Calculations on orthorhombic Cu1 Li2 O4 P1 (space group Pmn2_1) with DD-r2SCANH with spin-orbit coupling yield a bandgap difference (lowest direct − fundamental, DD-r2SCANH) of 0.29 eV. With DD-r2SCANH with spin-orbit coupling, we obtain for AgBiS2 (space group Fd-3m) a bandgap difference (lowest direct − fundamental, DD-r2SCANH) of 0.64 eV. Calculations on trigonal Al1 Br1 Mg1 Se2 (space group P3m1) with DD-r2SCANH with spin-orbit coupling yield a bandgap difference (lowest direct − fundamental, DD-r2SCANH) of 0.00 eV. Calculations on tetragonal Cl7 Cs3 Sr2 (space group I4/mmm) with DD-r2SCANH with spin-orbit coupling yield a bandgap difference (lowest direct − fundamental, DD-r2SCANH) of 0.08 eV.